[DFT-PBE] Ruddlesden-Popper Ba₂PbO₄ (I4/mmm), +5.4% shear strain between [001] and [110]: mean distance to the nearest neighbour = 2.290 Å
[DFT-PBEsol] ordered Sc₀.₆Ga₀.₄N (Immm), on the lattice of Sc3In2N5: mean distance to the nearest neighbour = 2.235 Å, mean distance from the Ga site to its 6 nearest neighbours = 2.241 Å
[rev-vdW-DF2] HfMoS3Te (P3m1), +2% biaxial strain in the (0001) plane, other dimensions held: mean distance to the nearest neighbour = 2.559 Å, shortest distance from Hf to its first shell of neighbours = 2.552 Å, longest distance from Hf to its first shell of neighbours = 2.571 Å
[DFT-r2SCAN] TaRu3 (Pm-3m), +0.5% uniaxial strain along [110] (remark: doubtful: the k-mesh, or the interpolation on it, may be too coarse): mean distance to the nearest neighbour = 2.741 Å, shortest distance from Ru to its first shell of neighbours = 2.741 Å, mean transverse strain = -0.149 %
[DFT-PBE] Li₂As₃ (lithium arsenide) (C2/m), on the lattice of Li2P3: mean distance to the nearest neighbour = 2.337 Å, mean distance from the As site to its first shell of neighbours = 2.384 Å
[DFT-PBEsol] AgInSe2 (P4/nmm), +3% biaxial strain in the (001) plane, other dimensions held: mean distance to the nearest neighbour = 2.777 Å, shortest distance from In to its first shell of neighbours = 2.699 Å, longest distance from In to its first shell of neighbours = 2.881 Å
[DFT-PBE] InAl3P2As2 (Pm), +2.4% biaxial strain in the (001) plane, other dimensions held: mean distance to the nearest neighbour = 2.483 Å, shortest distance from Al to its first shell of neighbours = 2.443 Å, longest distance from Al to its first shell of neighbours = 2.516 Å
[DFT-PBE] Ca₃NAs (Pm3̄m), on the lattice of Ca3NP: mean distance to the nearest neighbour = 2.559 Å, mean distance from the As site to its 12 nearest neighbours = 3.342 Å
[DFT-PBE] TiC (Fm-3m), on the lattice of HfC: mean distance to the nearest neighbour = 2.327 Å, mean distance from the Ti site to its 6 nearest neighbours = 2.327 Å
[DFT-r2SCAN] ordered Ge₀.₅Si₂.₅N₄ (I4̄), +4.5% biaxial strain in the (100) plane, other dimensions held: mean distance to the nearest neighbour = 1.792 Å, shortest distance from N to its first shell of neighbours = 1.771 Å, longest distance from N to its first shell of neighbours = 1.894 Å
[DFT-PBEsol] LiC (P-6m2) (remark: doubtful): mean distance to the nearest neighbour = 2.153 Å, lattice constant c = 3.405 Å, shortest distance from Li to another atom = 2.153 Å
[DFT-PBEsol] PtNiGeSi (Pmn2₁), +2.4% biaxial strain in the (001) plane, other dimensions held: mean distance to the nearest neighbour = 2.429 Å, shortest distance from Ni to its first shell of neighbours = 2.398 Å, longest distance from Ni to its first shell of neighbours = 3.098 Å
[DFT-PBE] orthorhombic PtSi (Pnma), +1.6% uniaxial strain along [001], other dimensions held: mean distance to the nearest neighbour = 2.442 Å, shortest distance from Si to its first shell of neighbours = 2.442 Å, longest distance from Si to its first shell of neighbours = 2.900 Å
[DFT-PBEsol] intermetallic LaIrIn₅ (P4/mmm), +1.6% biaxial strain in the (001) plane, other dimensions held: mean distance to the nearest neighbour = 2.939 Å, shortest distance from La to its first shell of neighbours = 3.313 Å, longest distance from La to its first shell of neighbours = 3.362 Å
[DFT-PBE] InBO3 (P21/m), on the lattice of LaBO3: mean distance to the nearest neighbour = 1.543 Å, mean distance from the In site to its 12 nearest neighbours = 2.794 Å
[PBE+D3(BJ)] TaTiS2Se2 (C2/m), +1.5% biaxial strain in the (100) plane, other dimensions held: mean distance to the nearest neighbour = 2.489 Å, shortest distance from Ta to its first shell of neighbours = 2.473 Å, longest distance from Ta to its first shell of neighbours = 2.583 Å
[DFT-PBEsol] MgZn₃Se₂Te₂ (P3m1), on the lattice of MgCd3Se2Te2: mean distance to the nearest neighbour = 2.642 Å, mean distance from the Zn site to its 4 nearest neighbours = 2.677 Å
[DFT-PBEsol] ordered In₀.₅Ga₀.₅Se, 2D form, on the lattice of InGaS2: mean distance to the nearest neighbour = 2.516 Å, height between the outermost atoms = 5.246 Å, mean distance from the Se site to its 3 nearest neighbours = 2.516 Å
[DFT-PBEsol] Fe2ZrSi2 (I4/mmm), +2.4% biaxial strain in the (001) plane, other dimensions held: mean distance to the nearest neighbour = 2.401 Å, shortest distance from Fe to its first shell of neighbours = 2.249 Å, longest distance from Fe to its first shell of neighbours = 2.249 Å
[DFT-PBEsol] Ga4PAs3 (Pc), +3% biaxial strain in the (010) plane, other dimensions held: mean distance to the nearest neighbour = 2.444 Å, shortest distance from As to its first shell of neighbours = 2.468 Å, longest distance from As to its first shell of neighbours = 2.522 Å
[DFT (LDA)] intermetallic WCo₂ (P3̄m1), on the lattice of WMo2: mean distance to the nearest neighbour = 2.643 Å, mean distance from the Co site to its 8 nearest neighbours = 2.736 Å
[DFT-PBEsol] GeSi9 (Imm2), +2.25% shear strain between [100] and [001]: mean distance to the nearest neighbour = 2.350 Å, shortest distance from Ge to its first shell of neighbours = 2.376 Å, longest distance from Ge to its first shell of neighbours = 2.399 Å
[DFT-PBEsol] NaGaSSe, 2D form: mean distance to the nearest neighbour = 2.575 Å, height between the outermost atoms = 5.826 Å, lattice constant a = 3.764 Å, mean distance from the Na site to its 4 nearest neighbours = 2.771 Å
[DFT-PBE] HfNb₃S₈ (hafnium niobium sulfide) (I4̄2m), on the lattice of HfZr3S8: mean distance to the nearest neighbour = 2.514 Å, mean distance from the Nb site to its first shell of neighbours = 2.602 Å